DFT results

formula, symmetry, system, method, remark, result
Pt(111)/a-ZrO2/Pt(111), -, Zr atom (bonded to 7 O at 2.06 to 2.40 Å; 4.8 Å into the amorphous ZrO2 from the electrode's outer plane) in a stack, DFT (r2SCAN), one small model of the interface, Bader charge of Zr (ground state) 2.69 e; gain of electrons on the atom with a core hole (in the bands within about 1 eV of the Fermi level) 0.17
α-alumina, R-3c, "point defect Ni_Al, 1 × 10^20 defects per cm^3, each with charge -1 and 2 unpaired electrons, no scattering by free carriers, mean over crystal directions", PBEsol (partly with r2SCAN force constants) + T-matrix and Boltzmann transport, the same calculation in r2SCAN missed its lab check on dopants that give free carriers; the defect's scattering is probably a little low; leaves out scattering by the defect's spin or reorientation, lattice thermal conductivity at 300 K (free paths limited by boundaries to 20 nm) 11.2 W/(m K); lattice thermal conductivity at 300 K (free paths limited by boundaries to 100 nm) 18.0 W/(m K); lattice thermal conductivity at 300 K (free paths limited by boundaries to 1000 nm) 26.3 W/(m K)
nitrided Ge(001)/GeO2 stack, -, Ge atom (bonded to 2 O at 1.78 Å and 2 Ge at 2.42 to 2.46 Å; 1.0 Å into the Ge from the interface) in a stack, HSE06 ΔSCF, atoms' shifts narrowly missed their lab check; one small model of the interface, core-level Ge 2p binding-energy shift (relative to the mean line inside the Ge) 0.95 eV
the reaction Ru(PhEt)* + O* → Ru(cyclo[C(CHCH3)CHCHCHCHCH])* + OH* on Ru(0001), -, PhEt: ethylbenzene, rev-vdW-DF2, "this method missed its lab check; the barrier may be too low, as DFT didn't follow the whole path", activation barrier from the separately adsorbed reactants 1.39 eV
intermediate in the aqueous cleavage of the Si-O bond of SiH3-OSiH3 (a cluster model of hydrogen silsesquioxane) by water, -, "3 further explicit waters, in pure water, associative path; at this point: adduct", B3LYP-D4/C-PCM, -, Si-O distance (bond to the leaving group) 1.870 Å
low-density a-InGaZnO4 model with ρ = 4.75 g·cm⁻³, -, "O atom (neighbours Ga at 1.84 Å (which has 4 O), In at 2.17 Å (5 O), In at 2.27 Å (4 O); 3.09 Å from the defect) at an O vacancy (charge +1; the missing O was bonded to 3 In and 1 Ga; nearest metals In at 2.0 Å, In at 2.3 Å, In at 2.5 Å, Ga at 2.7 Å and Zn at 3.5 Å)", LAK on r2SCAN geometries, not checked against measurements; a learned potential made the glass; this form is never the stable one in HSE06, isotropic ¹⁷O hyperfine coupling -90.0 MHz; principal ¹⁷O hyperfine value (smallest in size) -80.0 MHz; principal ¹⁷O hyperfine value (middle in size) -81.0 MHz; principal ¹⁷O hyperfine value (largest in size) -110 MHz
"wurtzite-structure AlN alloyed with Y at 16.7% cation-site occupancy, Y atoms filling entire columns along c", -, "single-domain configuration, supercell of Al40Y8N48, σij = 0 for all components", r2SCAN+rVV10, not checked against measurements, "piezoelectric constant e33 1.69 C/m²; piezoelectric constant e31 -0.67 C/m²; piezoelectric constant e15 -0.40 C/m²; piezoelectric constant e31,f of a clamped film -1.25 C/m²"
β-Ga2O3, C2/m, "vacancy of Ga, charge +1, spin 1, on the Ga site with 4 O at a mean 1.84 Å, about C1 symmetry", PBEsol on HSE06 geometries, "a lower, rearranged state exists; the state is in doubt", net spin on all the Ga atoms -0.01 electrons; net spin on all the O atoms 2.01 electrons
disordered RuO2 adlayer on Ru(0001) with surface OH coverage of 3.8 per nm² (model of native RuOx on Ru), -, "tetrakis(dimethylamido)hafnium adsorbed on a full inhibitor layer of (dimethylamino)trimethylsilane (bound by SiMe3(NMe2) + H* → SiC3H9* + C2H7N; 2.5 per nm²), 1.57 nm² of surface per supercell", transition-state theory on r2SCAN+rVV10, not checked against measurements; one patch of a glass that a learned potential made; with estimated vibrations, log10 of the rate constant of molecular desorption in s⁻¹ (150 °C) 11.9
gaseous TaCl4(dmp)⁺, -, "doublet, cation of: tetrachloro(3-dimethylaminopropyl)tantalum", ωB97X-D3(BJ), the ion is at best metastable, C-Ta-N angle 75 degrees; smallest Cl-Ta-Cl angle 91 degrees; largest Cl-Ta-Cl angle 156 degrees; smallest Cl-Ta-N angle 83 degrees; largest Cl-Ta-N angle 162 degrees
Al3Sc (scandium trialuminide), Pm-3m, neutral point defect V_Al, PBEsol on r2SCAN geometries, not checked against measurements, formation energy (against bulk Al) 1.57 eV
otherwise Cl-covered Si(001)-2×1, -, "reaction SiCl2(g) → SiCl2* (addition to dangling bonds; the Si atom bridges the two sites) at the two atoms of one dimer (bare Ge and bare Ge), 2.36 nm² cell", r2SCAN+rVV10, this method missed its lab check on barriers; no saddle was found; the barrier from the intact adsorbed state is unknown, activation barrier (from the start of the path) 0.00 eV
La3Pt4, R-3, crystal structure from r2SCAN, PBEsol + Boltzmann transport with a constant mean free path, the same calculation in r2SCAN missed its lab check; the mean Hall coefficient's sign depends on the scattering that is assumed, ordinary weak-field Hall coefficient at 295 K (negative if electron-like) (field along a) -4.55 ×10⁻¹⁰ m³/C; ordinary weak-field Hall coefficient at 295 K (negative if electron-like) (field along c) 6.46 ×10⁻¹⁰ m³/C; ordinary weak-field Hall coefficient at 295 K (negative if electron-like) (averaged over directions) -0.877 ×10⁻¹⁰ m³/C
gaseous FeBr(CO)4, -, name: bromotetracarbonyliron, binary-encounter-Bethe (BEB) theory on Hartree-Fock orbitals with an ωB97M-V threshold, not checked against measurements; Hartree-Fock's electronic state may differ from DFT's, total electron-impact ionization cross section at 10 eV 0.126 Å²; total electron-impact ionization cross section at 12 eV 0.755 Å²; total electron-impact ionization cross section at 15 eV 2.08 Å²; total electron-impact ionization cross section at 20 eV 4.36 Å²; total electron-impact ionization cross section at 30 eV 9.22 Å²; total electron-impact ionization cross section at 50 eV 14.0 Å²
bare Cu(111), -, "reaction SiH3(NSi2H6) → SiH2(NSi2H6)* + H*, 0.88 nm² cell", r2SCAN+rVV10, this method missed its lab check on barriers, activation barrier (from the adsorbed state) 0.04 eV; transition-state energy (relative to the separated reactants) -1.29 eV
trimethylsilyldimethylamine adsorbed on unpassivated tungsten (110), -, molecularly adsorbed at 0.88 per nm², r2SCAN+rVV10, this method missed its lab check, adsorption energy (negative if bound) -1.38 eV